DFT results

At the TASK level, ZnRbSb (P6̄m2, No. 187) shows a hole conductivity effective mass (directional harmonic mean) of 0.153 m₀.

According to r2SCAN+D3(BJ), AgCaSeCl (R3̄m, No. 166) (+3% equibiaxial strain in (0001)) has an energy relative to the unstrained structure of 7.452 meV per atom and a mean biaxial stress (tension positive) of 1.477 GPa.

At the r2SCAN level, Nb₂WMoS₄Se₄ (Pmm2, No. 25) (remark: doubtful: it includes the strain energy of another functional's geometry) shows an E_f of -0.95 eV per atom.

At the EV93 level, Zn₇HgS₆Te₂ (P3m1, No. 156) (+1% equibiaxial strain in (0001)) shows a calculated band-gap energy of 0.64 eV.

According to r2SCAN, LiAlSe2 (I-42d) (on the lattice of LiAlS2) (remark: without LO-TO splitting) has a highest Γ-point phonon frequency of 460 cm⁻¹.

According to PBEsol, ZrKCsF₆ (P312, No. 149) ((101̄0)-plane biaxial strain: -4.5%, cell clamped out of plane) has a calculated band-gap energy of 7.13 eV.

At the HSE06+D3(BJ) level, 3R-niobium diselenide (R3m, No. 160) (remark: without LO-TO splitting) shows a highest Γ-point phonon frequency of 307 cm⁻¹.

At the MN12-SX level, YPd2Ga (P63/mmc) (at 9 GPa) shows a calculated band-gap energy of 0.00 eV.

According to HSE06, Ga₃In₂As₄Sb (Cm, No. 8) has a calculated direct band gap of 0.603 eV and a hole conductivity effective mass (directional harmonic mean) of 0.085 m₀.

At the BEEF-vdW level, CaSb₂S₄ (R3̄m, No. 166) shows a V/N of 25.9 A^3/atom.

According to r2SCAN+SOC, AuRb₂Br (Cmcm, No. 63) (in the Rb₂AuCl lattice) has a calculated band-gap energy of 0.61 eV.

According to PBEsol, InCuBe₂Te₄ (I4̄2m, No. 121) (remark: doubtful) has a static dielectric constant κ of 11.8.